DFT results

At the r2SCAN level, the (010) surface of PtCu2Al (space group C2/m) (8.3 Å film) shows a workfunction of 4.4 eV.

At the r2SCAN level, tetragonal NiCoFe (space group P4/mmm, no. 123) shows a calculated band gap of 0.0 eV.

According to HSE06, a neutral O interstitial defect (O$_{i}$) in monoclinic SnMnCa$_{2}$Se$_{4}$ (space group P2/m, no. 10) (supercell of 32 atoms) has a calculated largest eigenvalue gap in the neighborhood of the Fermi level of 1.093 eV, a calculated occupied-unoccupied gap of 0.583 eV, a total spin magnetic moment of the cell of 20 μB and a largest atomic spin magnetic moment of 4.644 μB.

According to PET-OMat-S (machine-learned potential), rhombohedral Pb$_{4}$MgS$_{2}$Se$_{3}$ (space group R3m, no. 160) has a volume of 27 Å³/atom.

According to r2SCAN+SOC, Zn5SeTe4 (space group I-4m2) (remark: doubtful: it includes the strain energy of another functional's geometry) has a formation energy of -0.6 eV per atom.

According to rev-vdW-DF2, O on the C site (O$_{C}$) (site 2 of 2) in hexagonal AlTa$_{4}$C$_{3}$ (space group P6$_{3}$/mmc, no. 194) (16.7% O doping) (remark: doubtful: the cells may differ in a second way, such as a distortion that only some of them made, so their differences needn't come from the stated change) has a near-Fermi-level density of states (DOS, window half-width ≈ 0.4 eV) of 0.358 states/eV per atom.

According to LDA, B on the C site (B$_{C}$) in tetragonal Zr$_{4}$CN$_{3}$ (space group P4/mmm, no. 123) (1 in every 4 substituted) has a near-Fermi-level density of states (DOS, window half-width ≈ 0.4 eV) of 0.302 states/eV per atom.

At the r2SCAN level, trigonal SnCa$_{2}$Te$_{3}$ (11$\bar{2}$0) (space group P$\bar{3}$m1, no. 164) (thickness t = 8.9 Å) shows a VBM depth below vacuum of 4.5 eV.

At the r2SCAN level, InAlBAs3 (space group Pm) shows a volume of 21 Å³/atom.

At the SOGGA level, an ultrathin sheet of orthorhombic gold difluoride (AuF$_{2}$) (space group Cmce, no. 64) (2-layer-thick film) (remark: doubtful: the k-mesh, or the interpolation on it, may be too coarse) shows a near-Fermi-level density of states (DOS, window half-width ≈ 0.2 eV) of 0.393 states/eV per atom.

At the r2SCAN level, Ga substituting for Zn in Zn2Cr3O8 (space group C2/m) (1 in 4) shows an a-axis lattice constant of 10.05 angstrom, a unit cell dimension b of 5.823 angstrom, a c-axis length of 4.980 angstrom, an average distance from the dopant site to its 4 nearest neighbors of 1.876 angstrom and an atomic volume change ΔΩ/Ω$_{0}$ of -0.506 %.

According to PBEsol+D3(BJ), the (100) surface of tetragonal barium thioaluminate (BaAl$_{2}$S$_{4}$) (space group I422, no. 97) (thickness t = 7.7 Å) has an E$_{vac}$ − E$_{CBM}$ of 2.8 eV.

According to HSE06, rosiaite-type calcium metaantimonate has a ρ of 5.200 g/cm³, a mean distance to the closest neighbouring atom of 2.037 angstrom, an a-axis lattice constant of 5.253 angstrom, a c-axis length of 5.072 angstrom and an average nearest-neighbor distance around Sb (CN = 6) of 1.989 angstrom. When it is measured, a = 5.23, c = 5.02 Å (PbSb2O6 type).

According to PBEsol, Cl on the S site (Cl$_{S}$) (site 5 of 5) in orthorhombic ZnCd$_{2}$Mg$_{2}$S$_{5}$ (space group Imm2, no. 44) (1 in every 15 substituted) has an energy of substitution of 1.0 eV.

At the PBEsol level, rhombohedral Ga$_{2}$In$_{3}$As$_{4}$Sb (11$\bar{2}$0) (space group R3m, no. 160) (thickness t = 4.2 Å) shows an E$_{vac}$ − E$_{CBM}$ of 3.7 eV.

According to r2SCAN+D3(BJ), a neutral Ir monovacancy (V$_{Ir}$) in monoclinic Ga$_{9}$Ir$_{2}$Y$_{3}$ (space group C2/m, no. 12) (supercell of 28 atoms) has a near-Fermi-level density of states (DOS, window half-width ≈ 0.4 eV) of 0.252 states/eV per atom.

According to HSE12, orthorhombic AlGa$_{3}$Ag$_{4}$Ba$_{2}$ (space group C222, no. 21) has a near-Fermi-level density of states (DOS, window half-width ≈ 0.4 eV) of 0.479 states/eV per atom.

At the r2SCAN50 level, rhombohedral RhNaSe$_{2}$ (space group R$\bar{3}$m, no. 166) shows a calculated largest eigenvalue gap in the neighborhood of the Fermi level of 3.732 eV and a calculated occupied-unoccupied gap of 3.732 eV.

At the HSE06 level, orthorhombic MoTiV$_{2}$O$_{8}$ (010) (space group Immm, no. 71) (thickness t = 9.8 Å) shows a magnetization M of 0.3 μ_B/atom.

According to HSEsol, orthorhombic AuRbSe (space group Cmcm, no. 63) has a calculated largest eigenvalue gap in the neighborhood of the Fermi level of 2.552 eV and a calculated occupied-unoccupied gap of 2.552 eV.

At the r2SCAN level, monoclinic Pd$_{3}$RuSiGe$_{3}$ (space group Pm, no. 6) shows a near-Fermi-level density of states (DOS, window half-width ≈ 0.4 eV) of 0.299 states/eV per atom and a RuPd$_{3}$Ge$_{4}$–RuPd$_{3}$Si$_{4}$ mixing energy (Pm endmembers as reference) of 9.601 meV atom⁻¹.

According to HISS, a (11-20) film of Ba4CaTe5 (about 10 Å thick ({110} on the underlying cubic axes)) has a calculated band gap of 2.5 eV.

According to HSE06, orthorhombic Ir$_{3}$Ru$_{3}$Zr$_{2}$HfSc$_{3}$ (space group Imm2, no. 44) has a near-Fermi-level density of states (DOS, window half-width ≈ 0.4 eV) of 0.184 states/eV per atom and a ScZrRuIr–ScHfRuIr mixing energy (F$\bar{4}$3m endmembers as reference) of 0.523 meV atom⁻¹.

At the r2SCAN+D3(BJ) level, an ultrathin sheet of monoclinic Nb$_{2}$PdTe$_{6}$ (space group C2/m, no. 12) (layer number N = 1) shows a calculated band gap of 0.0 eV.